DFT results

molybdenum in Im3̄m, No. 229, randomly distributed substitutional Ru on Mo sites, c = 3.0/100 per lattice site by PBEsol => closest Ru···Ru contact 2.83 Å, closest Ru···Mo contact 2.63 Å, closest Mo···Mo contact 2.64 Å